First-principles data

- monoclinic WPt2S3Se3 in #8: r2SCAN+rVV10 mean atomic volume 20.0 Å3/atom
- orthorhombic Hf2Zr2Pt3Au in #25: r²SCAN mean atomic volume 19.1 Å3/atom
- tetragonal Co2PtPd in #123, spins alternating (100) planes: LDA calculated band gap Eg 0.00 eV
- tetragonal LiInGa4Se8 in #111: GGA-PBEsol second-order elastic constant C33 37.87 GPa, second-order elastic constant C44 16.45 GPa, Hill-averaged Poisson ratio 0.282, longitudinal wave velocity of the polycrystalline aggregate 3.378 km/s, transverse acoustic velocity vT in polycrystalline form 1.862 km/s, θD from elastic constants 212.1 K